Relaxed structures from a DFT study of interstitial O near the interface of HfO2/SiO2 on Si(110)

They can include metastable forms and reference structures, such as a clean host or a free molecule. Learned potentials proposed many of the starting structures, and made any amorphous part.

A periodic cell (H4Hf34O131Si122, charge -2), relaxed in r2SCAN:
291
Lattice="10.8885 0 0 0 11.549 0 -0.6497 0.8591 35.8661" pbc="T T T"
Si 2.388 5.806 0.173
Si 8 5.937 0.25
Si 6.687 7.909 0.234
Si 6.74 3.9 0.312
Si 1.171 7.862 0.321
Si 2.534 9.81 0.255
Si 7.884 9.966 0.307
Si 2.565 2.07 0.435
Si 1.21 0.168 0.539
Si 6.482 0.308 0.494
Si 8.081 1.986 0.494
Si 1.096 3.884 0.499
Si 3.915 5.91 2.062
Si 5.341 4.01 2.242
Si 9.327 5.922 2.232
Si 5.298 7.849 2.165
Si 3.88 9.743 2.209
Si 9.313 9.799 2.23
Si 3.915 2.123 2.337
Si 10.708 7.861 2.271
Si 5.17 0.15 2.378
Si 10.749 0.113 2.424
Si 9.421 2.043 2.384
Si 10.687 3.998 2.408
Si 2.587 5.949 4.086
Si 6.644 7.858 4.116
Si 6.647 0.153 4.209
Si 2.542 2.119 4.242
Si 7.989 2.075 4.232
Si 6.667 4.028 4.185
Si 8.011 5.949 4.173
Si 1.188 7.856 4.183
Si 2.565 9.754 4.183
Si 7.999 9.774 4.182
Si 1.248 0.151 4.263
Si 1.211 4.054 4.263
Si 3.957 5.992 6.045
Si 5.306 0.191 6.128
Si 10.743 0.182 6.128
Si 3.968 2.137 6.111
Si 9.394 2.133 6.146
Si 5.312 4.056 6.106
Si 9.372 5.98 6.1
Si 5.328 7.885 6.052
Si 10.746 7.882 6.126
Si 3.982 9.799 6.071
Si 9.375 9.81 6.105
Si 10.748 4.062 6.187
Si 1.344 11.736 7.92
Si 6.668 0.24 8.042
Si 2.616 2.155 8.029
Si 6.668 4.08 8.035
Si 2.648 6.028 8.021
Si 8.008 6.007 8.011
Si 1.252 7.933 8.023
Si 6.642 7.92 7.997
Si 2.651 9.806 8.004
Si 8.003 9.837 8.039
Si 8.035 2.159 8.079
Si 1.308 4.118 8.051
Si -0.04 11.725 9.743
Si 9.677 2.181 9.759
Si 5.284 0.251 9.95
Si 9.452 6.059 9.858
Si 5.29 7.939 9.934
Si -0.112 7.985 9.943
Si 9.399 9.904 9.938
Si 3.915 2.188 9.993
Si 5.326 4.077 9.98
Si -0.038 4.198 9.964
Si 3.948 5.993 10.004
Si 3.938 9.874 9.994
O 9.238 2.016 11.343
Si 1.135 11.8 11.727
Si 2.394 2.231 11.832
Si 6.831 4.128 11.807
Si 8.138 6.052 11.768
Si 6.761 7.948 11.758
Si 1.278 7.939 11.851
Si 2.552 9.918 11.95
Si 8.07 9.908 11.917
Si 6.605 11.794 11.873
Si 2.564 6.001 11.967
Si 1.052 4.135 12.084
Si 7.901 2.121 12.277
Si 5.359 4.186 13.544
Si 3.832 2.414 13.604
Si 5.125 0.486 13.654
Si 5.419 8.056 13.657
Si -0.161 11.802 13.678
Si 4.058 6.087 13.804
Si 9.319 6.055 13.781
Si -0.044 7.845 13.761
Si 9.512 9.752 13.826
Si 4.107 9.96 13.753
Si 10.463 4.041 14.14
Si 9.165 1.97 14.244
O 1.205 0.392 14.676
H 5.922 0.792 14.853
H 8.32 6.286 14.867
O 6.363 8.348 14.984
O 3.27 2.868 15.139
O 5.623 4.04 15.23
O 0.844 7.834 15.198
O 3.496 5.573 15.321
O 8.767 9.388 15.28
O 3.824 9.674 15.38
O 8.292 1.551 15.608
O 0.287 4.286 15.665
Si 4.09 4.118 15.848
Si 7.294 9.252 15.926
O 6.835 10.803 16.134
Si 1.24 11.57 16.228
O 0.425 10.183 16.384
Si 0.913 8.653 16.572
Si 7.592 0.58 16.698
Si 3.428 9.932 16.897
O 2.693 11.383 16.913
O 0.48 1.145 17.055
Si -0.102 4.538 17.192
O 2.391 8.717 17.243
O 9.43 5.423 17.376
O 7.222 8.523 17.367
O 4.026 3.982 17.452
O 6.488 1.378 17.605
O -0.071 8.063 17.695
O 8.749 11.605 17.719
O 10.435 3.209 18.049
O 1.085 5.282 18.022
O 4.515 9.953 18.11
Si 0.468 1.953 18.421
Si 8.654 5.774 18.724
O 7.062 5.895 18.657
O 1.934 2.326 19.031
Si 6.498 1.797 19.168
O 8.986 7.347 19.199
Hf 6.859 7.955 19.174
Si 10.483 8.028 19.249
O 7.303 3.162 19.377
Hf 3.648 3.728 19.354
Si 1.26 5.573 19.625
Hf 9.131 11.145 19.553
O -0.127 1.059 19.681
O 4.775 7.926 19.668
Si 4.218 9.501 19.657
O 4.987 2.068 19.792
O 2.844 5.606 19.883
O 7.709 9.625 19.937
O 7.254 0.625 20.047
O 0.593 7.014 20.009
O 10.381 9.458 20.008
O 8.998 4.997 20.107
O 2.72 9.814 20.134
O 0.582 4.395 20.499
O 5.023 4.793 20.504
Hf 6.996 4.566 20.739
O 5.208 10.138 20.768
O 6.694 6.732 21.029
Hf 1.607 1.497 21.089
O 2.984 2.987 21.167
Hf 4.475 6.647 21.407
Hf 6.895 10.761 21.639
O 9.027 11.295 21.592
O 3.165 12.048 21.806
Hf 10.092 4.673 21.938
Hf 4.573 2.127 22.014
O 3.076 7.976 22.021
O 0.717 11.217 22.009
O 6.375 3.082 22.083
O 9.539 7.448 22.115
Hf 2.479 10.015 22.14
Hf 9.985 9.438 22.267
O 8.069 5.031 22.548
O 5.654 12.022 22.64
O 9.437 2.882 22.691
O 7.803 9.219 22.66
O 3.394 5.591 22.807
Hf 7.72 7.132 22.825
O 1.005 2.182 22.852
O 0.513 5.559 23.012
O 0.942 8.795 22.963
O 5.593 7.423 23.112
Hf 10.135 0.89 23.244
Hf 1.78 6.993 23.46
O 3.733 2.919 23.758
Hf 7.573 2.918 23.757
O 3.769 10.033 23.766
O 8.226 0.986 23.912
O 9.814 10.508 23.931
O 5.96 4.701 24.46
Hf 3.995 4.853 24.55
Hf 4.867 8.509 24.629
O 6.268 10.143 24.632
Hf 4.946 11.695 24.581
O 6.031 1.892 24.797
Hf 1.893 2.315 24.766
O 8.323 6.712 24.763
O 3.321 7.142 24.843
O 0.171 1.172 25.032
O 3.108 0.781 25.273
O 2.056 4.297 25.292
O 0.679 6.819 25.369
Hf 8.261 10.545 25.403
O 7.941 3.528 25.658
Hf 7.13 5.454 26.025
O 5.854 7.099 26.01
O 9.67 9.195 26.003
Hf 9.783 7.323 26.125
O 8.866 12.025 26.492
O 4.496 9.254 26.614
O 5.251 11.823 26.646
Hf 6.42 2.352 26.745
O 3.871 5.431 26.663
Hf 1.723 5.688 26.828
O 1.586 2.059 26.907
O 7.35 9.847 27.072
Hf -0.119 12.075 27.058
O 4.377 2.579 27.187
O 8.557 6.142 27.345
Hf 3.241 0.803 27.43
O 6.211 4.283 27.415
O 1.724 10.844 27.387
Hf 4.449 7.354 27.472
O 0.121 4.661 27.572
O 2.438 7.561 27.613
Hf 5.716 10.218 27.938
O -0.123 7.396 27.983
Hf 1.101 9.041 28.266
Hf 4.376 4.188 28.43
O 6.796 1.651 28.522
O -0.451 1.757 28.495
O 2.435 4.563 28.494
O 10.357 10.44 28.454
Hf 1.02 3.041 28.727
Hf 9.749 5.664 28.99
O 4.883 6.066 29.036
O 5.352 8.507 28.95
O 4.284 11.45 29.029
O 2.618 1.836 29.284
O 8.009 11.293 29.636
O 8.229 4.621 29.741
Si 9.471 10.621 29.812
Si 7.292 1.16 29.967
O 0.166 4.342 30.135
O 1.707 8.958 30.073
O 4.688 3.295 30.297
O 9.141 9.15 30.289
Hf 4.092 1.147 30.625
O 8.329 2.19 30.623
O 9.732 6.743 30.641
Hf 5.334 7.202 30.656
O -0.497 11.446 30.843
O 6.02 0.907 30.922
Si 8.154 3.735 31.086
O 7.204 7.502 31.052
Si 8.762 7.892 31.208
O 3.963 8.392 31.363
Si 2.366 8.458 31.49
O 0.394 2.286 31.587
Si 0.036 3.874 31.706
Si 5.172 4.022 31.721
O 4.802 5.57 31.715
O 6.77 3.886 31.894
O 1.788 6.996 31.867
Si -0.246 0.865 32.102
O 9.376 4.069 32.117
O 3.283 11.717 32.107
O 1.107 4.62 32.646
O 8.993 8.345 32.736
O 1.952 9.471 32.661
O 4.395 3.027 32.766
O 9.258 1.072 32.895
Si 2.261 10.986 33.139
O 0.855 11.766 33.065
Si 1.277 6.168 33.16
O -0.207 6.595 33.593
Si 9.568 7.652 34.068
Si 4.334 2.981 34.418
O 2.26 6.393 34.437
Si 8.941 1.09 34.483
O 2.735 10.903 34.685
O 8.399 6.847 34.83
O 8.154 11.265 34.848
O 5.023 1.613 34.949
O 8.13 2.436 34.887
O 2.787 2.992 34.874
O 5.103 4.336 34.887
H 5.13 8.73 34.908
O -0.629 8.791 34.975
O -0.516 1.172 35.181
H -0.494 4.577 35.217

A periodic cell (H4Hf34O131Si122), relaxed in HSE06:
291
Lattice="10.8885 0 0 0 11.549 0 -0.6497 0.8591 35.8661" pbc="T T T"
Si 2.391 5.859 0.184
Si 8.013 6.004 0.293
Si 1.168 7.914 0.329
Si 6.705 7.979 0.271
Si 2.541 9.865 0.254
Si 7.895 10.044 0.345
Si 6.758 3.966 0.362
Si 6.493 0.387 0.531
Si 2.582 2.142 0.474
Si 8.102 2.052 0.524
Si 1.103 3.946 0.548
Si 1.23 0.229 0.568
Si 3.919 5.969 2.086
Si 5.297 7.913 2.189
Si 3.881 9.805 2.228
Si 5.344 4.073 2.278
Si 9.33 5.987 2.283
Si 10.712 7.925 2.29
Si 9.319 9.862 2.274
Si 5.173 0.212 2.407
Si 9.432 2.103 2.426
Si 3.924 2.185 2.382
Si 10.761 0.175 2.458
Si 10.686 4.062 2.451
Si 2.581 5.995 4.111
Si 6.629 0.191 4.248
Si 6.65 4.078 4.228
Si 7.996 6.003 4.212
Si 1.182 7.901 4.21
Si 6.606 7.9 4.166
Si 2.56 9.802 4.2
Si 7.983 9.815 4.213
Si 1.239 0.192 4.312
Si 7.973 2.124 4.259
Si 2.532 2.165 4.267
Si 1.198 4.096 4.308
Si 5.272 4.07 6.13
Si 3.903 5.988 6.087
Si 9.354 6 6.133
Si 5.268 7.902 6.1
Si 10.732 7.906 6.147
Si 3.923 9.823 6.129
Si 9.347 9.818 6.145
Si 5.268 0.207 6.153
Si 10.709 0.2 6.163
Si 3.92 2.142 6.154
Si 9.355 2.135 6.175
Si 10.707 4.073 6.213
Si 1.2 0.199 8.042
Si 6.638 4.068 8.043
Si 2.555 5.966 8.046
Si 7.98 6.001 8.029
Si 6.597 7.902 8.032
Si 6.623 0.213 8.07
Si 2.557 2.135 8.069
Si 7.988 2.14 8.101
Si 1.191 4.053 8.129
Si 1.218 7.913 8.059
Si 2.569 9.836 8.065
Si 7.968 9.821 8.068
Si 9.396 6.011 9.895
Si 5.2 7.881 9.933
Si 10.676 11.744 9.892
Si 9.388 2.139 10.011
Si 3.914 2.165 9.991
Si 5.313 4.051 9.979
Si 3.888 5.927 10
Si -0.156 7.929 9.961
Si 3.898 9.844 10.027
Si 9.328 9.817 9.992
Si 5.272 11.766 9.992
Si -0.181 4.085 10.056
Si 1.178 11.809 11.724
Si 2.41 2.235 11.81
Si 6.839 4.021 11.791
Si 8.059 6 11.777
Si 6.614 7.837 11.775
Si 1.237 7.886 11.856
Si 7.942 9.749 11.912
Si 6.676 11.768 11.875
Si 8.108 2.072 11.986
Si 2.522 5.95 11.95
Si 2.499 9.874 11.954
Si 1.007 4.094 12.106
Si 5.363 4.124 13.519
Si 5.149 0.446 13.61
Si 3.843 2.36 13.591
Si 0.042 0.53 13.702
Si 5.285 8.001 13.681
Si 4.056 9.953 13.73
Si 4.018 5.999 13.775
Si 9.258 6.014 13.771
Si -0.049 7.717 13.77
Si 9.298 9.405 13.834
Si 9.224 2.047 14.117
Si 10.427 4.073 14.138
O 9.962 10.846 14.096
O 1.356 0.524 14.713
H 5.825 0.677 14.891
H 8.279 6.225 14.871
O 6.146 8.305 15.041
O 3.302 2.794 15.118
O 5.628 4.001 15.187
O 0.849 7.745 15.178
O 8.617 8.959 15.249
O 3.47 5.477 15.269
O 8.293 1.503 15.393
O 3.77 9.785 15.35
O 0.255 4.284 15.634
Si 4.102 4.053 15.831
Si 7.176 9.147 15.947
O 6.956 10.758 16.017
O 0.538 10.147 16.242
Si 1.297 11.568 16.239
Si 0.955 8.619 16.525
Si 7.673 0.562 16.589
Si 3.43 9.92 16.904
O 2.702 11.368 17.001
O 0.47 1.085 17.065
Si -0.118 4.524 17.176
O 2.436 8.658 17.18
O 9.41 5.396 17.348
O 4.046 3.938 17.419
O 7.073 8.5 17.398
O 6.572 1.367 17.5
O 8.817 11.618 17.626
O -0.056 8.107 17.653
O 10.441 3.177 17.997
O 1.069 5.274 17.981
O 4.527 9.912 18.091
Si 0.474 1.935 18.407
Si 8.654 5.768 18.703
O 7.065 5.894 18.652
O 1.935 2.314 19.003
Si 6.531 1.788 19.077
O 9.002 7.344 19.14
Hf 6.86 7.937 19.229
Si 10.496 8.031 19.207
O 7.309 3.162 19.31
Hf 3.661 3.711 19.333
Hf 9.135 11.143 19.493
Si 1.261 5.564 19.584
Si 4.241 9.483 19.648
O -0.121 1.053 19.666
O 5.022 2.048 19.718
O 4.776 7.904 19.679
O 2.845 5.574 19.827
O 0.61 7.014 19.948
O 7.752 9.625 19.897
O 7.283 0.615 19.958
O 10.394 9.455 19.967
O 9.001 4.991 20.081
O 2.757 9.805 20.137
O 0.578 4.402 20.465
O 5.025 4.77 20.496
Hf 7.003 4.541 20.704
O 5.272 10.122 20.711
O 6.697 6.706 21.023
Hf 1.623 1.456 21.067
O 3.013 2.941 21.118
Hf 4.485 6.631 21.415
O 9.046 11.289 21.537
Hf 6.935 10.765 21.602
O 3.186 12.026 21.794
Hf 10.101 4.667 21.92
Hf 4.604 2.097 21.965
O 6.405 3.052 22.048
O 3.094 7.961 22.029
O 0.733 11.198 21.984
O 9.543 7.442 22.095
Hf 2.49 9.992 22.143
Hf 9.995 9.428 22.23
O 8.08 5.021 22.511
O 7.798 9.204 22.602
O 5.665 12.002 22.621
O 9.457 2.884 22.698
O 1.023 2.157 22.814
O 3.4 5.572 22.793
Hf 7.736 7.112 22.818
O 0.95 8.777 22.941
O 0.521 5.553 22.989
O 5.609 7.39 23.103
Hf 10.145 0.878 23.229
Hf 1.787 6.975 23.454
O 3.769 2.885 23.709
Hf 7.584 2.903 23.746
O 3.788 10.013 23.759
O 8.238 0.977 23.873
O 9.803 10.492 23.89
O 5.986 4.677 24.449
Hf 4.02 4.831 24.526
Hf 4.883 8.485 24.618
O 6.283 10.12 24.628
Hf 4.969 11.673 24.569
Hf 1.916 2.292 24.728
O 6.06 1.862 24.801
O 8.341 6.698 24.753
O 3.339 7.104 24.835
O 0.204 1.152 25.002
O 3.132 0.774 25.251
O 2.098 4.271 25.262
O 0.696 6.797 25.364
Hf 8.279 10.527 25.403
O 7.953 3.51 25.647
Hf 7.151 5.434 26.017
O 5.87 7.078 25.998
O 9.678 9.181 25.982
Hf 9.802 7.311 26.119
O 8.907 12.012 26.462
O 4.506 9.221 26.59
O 5.245 11.798 26.63
Hf 6.448 2.334 26.743
O 3.904 5.403 26.651
Hf 1.765 5.669 26.8
O 1.607 2.05 26.88
Hf -0.091 12.071 27.043
O 7.362 9.862 27.079
O 4.415 2.557 27.208
O 8.587 6.124 27.33
Hf 3.252 0.798 27.407
O 6.239 4.261 27.413
O 1.738 10.832 27.37
Hf 4.46 7.331 27.456
O 0.152 4.68 27.573
O 2.446 7.534 27.607
Hf 5.71 10.204 27.91
O -0.13 7.422 27.986
Hf 1.123 9.037 28.271
Hf 4.407 4.182 28.426
O 6.838 1.601 28.505
O -0.419 1.763 28.473
O 2.467 4.551 28.47
O -0.487 10.459 28.484
Hf 1.042 3.048 28.697
O 5.337 8.502 28.933
Hf 9.774 5.675 28.985
O 4.91 6.061 29.027
O 4.286 11.432 29.01
O 2.633 1.83 29.263
O 8.259 4.623 29.733
O 8.062 11.286 29.691
Si 9.534 10.649 29.85
Si 7.318 1.147 29.966
O 0.197 4.337 30.136
O 1.751 8.959 30.075
O 4.682 3.291 30.324
O 9.266 9.182 30.369
Hf 4.104 1.135 30.586
O 8.333 2.193 30.63
O 9.728 6.743 30.65
Hf 5.363 7.227 30.631
O 6.029 0.902 30.898
O -0.447 11.501 30.873
O 7.225 7.583 31.018
Si 8.173 3.741 31.073
Si 8.788 7.912 31.213
O 3.993 8.391 31.384
Si 2.401 8.489 31.496
O 0.432 2.321 31.658
Si 0.053 3.901 31.708
Si 5.195 4.047 31.719
O 4.846 5.595 31.701
O 6.791 3.898 31.882
O 1.792 7.049 31.917
Si -0.214 0.903 32.139
O 9.39 4.082 32.11
O 3.296 11.783 32.129
O 1.099 4.67 32.666
O 2.001 9.519 32.66
O 4.428 3.12 32.828
O 8.976 8.321 32.766
O 9.287 1.108 32.939
Si 2.285 11.031 33.141
O 0.866 11.789 33.12
Si 1.285 6.204 33.184
O -0.182 6.628 33.679
Si 9.574 7.679 34.096
Si 8.96 1.153 34.511
Si 4.354 3.074 34.455
O 2.267 6.418 34.477
O 2.746 10.934 34.705
O 8.145 2.494 34.932
O 2.812 3.081 34.938
O 8.419 6.888 34.9
H 5.156 8.81 34.946
O 8.17 11.338 34.907
O 5.032 1.706 35.013
O 5.115 4.42 34.962
O 10.251 8.834 35.006
O -0.514 1.253 35.245
H -0.492 4.631 35.278

A periodic cell (H4Hf34O131Si122, charge -1, net moment 1 μB), relaxed in HSE06:
291
Lattice="10.8885 0 0 0 11.549 0 -0.6497 0.8591 35.8661" pbc="T T T"
Si 2.414 5.852 0.182
Si 8.034 5.993 0.299
Si 1.187 7.906 0.312
Si 6.728 7.97 0.279
Si 2.562 9.857 0.255
Si 6.778 3.954 0.36
Si 7.919 10.034 0.356
Si 6.515 0.376 0.531
Si 8.123 2.042 0.529
Si 2.605 2.129 0.481
Si 1.129 3.936 0.549
Si 1.249 0.219 0.566
Si 3.944 5.955 2.083
Si 5.32 7.902 2.196
Si 3.904 9.795 2.226
Si 5.366 4.056 2.275
Si 9.354 5.971 2.28
Si 10.731 7.912 2.261
Si 9.339 9.848 2.286
Si 5.2 0.198 2.409
Si 9.459 2.088 2.425
Si 3.946 2.168 2.387
Si 10.785 0.159 2.455
Si 10.713 4.048 2.452
Si 2.609 5.979 4.109
Si 6.659 0.173 4.25
Si 6.686 4.052 4.217
Si 8.017 5.986 4.207
Si 1.205 7.886 4.167
Si 6.634 7.889 4.171
Si 2.585 9.789 4.199
Si 8.016 9.799 4.241
Si 1.255 0.175 4.315
Si 2.555 2.143 4.276
Si 8.006 2.103 4.259
Si 1.225 4.08 4.312
Si 5.308 4.034 6.114
Si 3.965 5.956 6.07
Si 9.367 5.981 6.13
Si 5.311 7.888 6.114
Si 10.74 7.891 6.079
Si 3.96 9.808 6.124
Si 5.315 0.183 6.165
Si 10.723 0.178 6.167
Si 3.953 2.114 6.159
Si 9.372 2.12 6.189
Si 10.725 4.06 6.213
Si 9.354 9.802 6.201
Si 1.311 7.852 7.899
Si 2.622 5.921 8.018
Si 7.972 5.979 8.019
Si 6.656 7.93 8.044
Si 2.592 9.817 8.047
Si 1.224 11.733 8.036
Si 2.572 2.124 8.062
Si 7.993 2.123 8.114
Si 1.209 4.038 8.128
Si 6.629 4.052 8.055
Si 6.678 11.714 8.086
Si 8.095 9.801 8.226
Si -0.061 7.77 9.726
Si 9.414 5.941 9.856
Si 5.246 7.904 9.935
Si -0.177 11.702 9.885
Si 9.397 2.081 10.02
Si 3.886 2.176 10.009
Si 5.287 4.073 9.999
Si 3.873 5.981 10.035
Si 3.913 9.844 10.018
Si 5.247 11.784 9.952
Si -0.175 4.026 10.058
Si 9.572 9.701 10.314
Si 2.373 2.252 11.84
Si 6.849 4.077 11.789
Si 8.107 6.046 11.769
Si 6.686 7.91 11.769
O 10.443 9.267 11.841
Si 1.161 11.815 11.755
Si 0.939 8.187 11.859
Si 6.586 11.82 11.859
Si 8.07 2.076 11.978
Si 2.429 6.084 11.968
Si 2.55 9.902 11.962
Si 7.922 9.892 12.009
Si 1.01 4.138 12.112
Si 5.334 4.175 13.498
Si 5.116 0.503 13.639
Si 3.815 2.409 13.601
Si 5.386 8.036 13.673
Si 4.112 9.962 13.747
Si -0.124 11.688 13.683
Si 9.253 5.96 13.8
Si 3.996 6.087 13.769
Si 9.523 9.635 13.804
Si -0.07 7.703 13.94
Si 9.218 1.865 14.089
Si 10.415 3.965 14.12
O 1.217 0.361 14.692
H 5.894 0.788 14.848
H 8.221 6.137 14.862
O 6.368 8.331 14.96
O 3.267 2.867 15.125
O 5.601 4.072 15.175
O 3.464 5.557 15.275
O 0.852 7.605 15.329
O 8.761 9.409 15.31
O 8.255 1.46 15.407
O 3.836 9.693 15.37
O 0.22 4.219 15.639
Si 4.08 4.125 15.82
Si 7.286 9.25 15.914
O 6.798 10.795 16.122
Si 1.255 11.493 16.23
O 0.506 10.066 16.304
Si 7.601 0.574 16.613
Si 0.976 8.556 16.612
Si 3.456 9.906 16.899
O 2.698 11.339 16.936
O 0.46 1.022 17.08
Si -0.152 4.483 17.17
O 2.467 8.653 17.236
O 7.177 8.512 17.349
O 4.031 3.996 17.417
O 9.385 5.369 17.358
O 6.538 1.429 17.526
O 8.75 11.627 17.657
O -0.011 8.058 17.762
O 10.413 3.134 17.995
O 1.02 5.236 18.006
O 4.534 9.943 18.114
Si 0.46 1.901 18.398
Si 8.634 5.758 18.707
O 7.044 5.888 18.65
O 1.921 2.3 18.995
Si 6.516 1.807 19.103
O 8.969 7.335 19.16
Hf 6.845 7.949 19.154
Hf 3.641 3.723 19.315
Si 10.471 7.995 19.288
O 7.307 3.168 19.355
Hf 9.105 11.136 19.501
Si 1.213 5.511 19.608
O -0.134 1.035 19.673
O 5.004 2.07 19.738
O 4.764 7.919 19.667
Si 4.217 9.495 19.657
O 2.798 5.558 19.836
O 7.7 9.626 19.903
O 7.251 0.619 19.98
O 0.542 6.938 20.038
O 10.359 9.433 20.023
O 8.984 4.996 20.093
O 2.725 9.809 20.133
O 0.551 4.326 20.483
O 5.001 4.795 20.484
Hf 6.978 4.566 20.716
O 5.214 10.129 20.757
O 6.679 6.729 21.018
Hf 1.592 1.486 21.064
O 2.987 2.96 21.115
Hf 4.476 6.652 21.406
O 9.017 11.293 21.548
Hf 6.899 10.766 21.608
O 3.154 12.045 21.791
Hf 10.077 4.659 21.925
Hf 4.574 2.111 21.957
O 3.077 7.976 22.025
O 0.71 11.217 21.999
O 6.367 3.078 22.063
O 9.523 7.463 22.115
Hf 2.468 10.011 22.136
Hf 9.972 9.444 22.252
O 8.057 5.034 22.517
O 7.779 9.224 22.63
O 5.641 12.021 22.627
O 9.422 2.888 22.709
O 0.993 2.178 22.822
O 3.387 5.586 22.787
Hf 7.712 7.128 22.811
O 0.935 8.792 22.945
O 0.503 5.559 22.979
O 5.587 7.404 23.105
Hf 10.122 0.891 23.234
Hf 1.768 6.985 23.44
O 3.741 2.898 23.711
Hf 7.551 2.908 23.751
O 3.76 10.028 23.761
O 8.209 0.98 23.884
O 9.795 10.516 23.912
O 5.96 4.684 24.455
Hf 3.995 4.842 24.52
Hf 4.852 8.498 24.615
O 6.25 10.134 24.631
Hf 4.939 11.687 24.568
Hf 1.892 2.308 24.728
O 6.033 1.873 24.811
O 8.314 6.695 24.75
O 3.312 7.114 24.831
O 0.179 1.174 25.009
O 3.105 0.786 25.252
O 2.075 4.285 25.261
O 0.675 6.804 25.355
Hf 8.25 10.544 25.395
O 7.928 3.518 25.651
Hf 7.125 5.444 26.014
O 5.848 7.09 25.997
O 9.63 9.175 25.972
Hf 9.777 7.31 26.11
O 8.888 12.018 26.466
O 3.882 5.413 26.65
O 4.48 9.228 26.591
O 5.214 11.806 26.631
Hf 6.426 2.345 26.749
Hf 1.742 5.682 26.796
O 1.589 2.062 26.883
Hf -0.112 12.082 27.042
O 7.336 9.886 27.079
O 4.395 2.566 27.213
O 8.565 6.13 27.328
Hf 3.231 0.808 27.408
O 6.218 4.271 27.418
O 1.719 10.84 27.37
Hf 4.442 7.339 27.456
O 0.133 4.684 27.567
O 2.428 7.544 27.603
Hf 5.684 10.214 27.91
O -0.145 7.426 27.975
Hf 1.104 9.042 28.268
Hf 4.384 4.191 28.428
O 6.825 1.602 28.504
O -0.438 1.771 28.473
O 2.445 4.563 28.47
O -0.507 10.461 28.476
Hf 1.026 3.055 28.697
O 5.324 8.506 28.93
Hf 9.757 5.679 28.978
O 4.889 6.069 29.028
O 4.266 11.442 29.012
O 2.618 1.842 29.265
O 8.248 4.622 29.729
O 8.051 11.289 29.694
Si 9.522 10.652 29.847
Si 7.307 1.15 29.966
O 0.181 4.346 30.13
O 1.737 8.959 30.069
O 4.673 3.3 30.323
O 9.257 9.185 30.366
Hf 4.093 1.146 30.589
O 8.323 2.196 30.628
O 9.716 6.748 30.639
Hf 5.352 7.23 30.631
O 6.017 0.907 30.896
O -0.452 11.503 30.863
O 7.216 7.588 31.009
Si 8.166 3.744 31.072
Si 8.779 7.914 31.21
O 3.983 8.399 31.374
Si 2.391 8.488 31.49
O 0.423 2.322 31.638
Si 0.047 3.903 31.702
Si 5.188 4.05 31.722
O 4.839 5.599 31.701
O 6.785 3.905 31.879
O 1.792 7.043 31.903
Si -0.216 0.903 32.132
O 9.385 4.084 32.105
O 3.297 11.774 32.119
O 1.106 4.662 32.649
O 1.99 9.517 32.651
O 4.429 3.11 32.824
O 8.97 8.316 32.761
O 9.291 1.104 32.937
Si 2.286 11.026 33.138
O 0.873 11.794 33.102
Si 1.288 6.197 33.175
O -0.186 6.613 33.648
Si 9.585 7.673 34.087
Si 8.981 1.145 34.517
Si 4.374 3.061 34.458
O 2.271 6.414 34.461
O 2.756 10.93 34.693
O 8.166 2.487 34.932
O 2.834 3.069 34.94
O 5.143 4.408 34.948
O 8.436 6.886 34.898
H 5.186 8.799 34.947
O 8.198 11.327 34.914
O 5.059 1.694 35.004
O -0.6 8.829 34.968
O -0.484 1.248 35.228
H -0.458 4.622 35.271
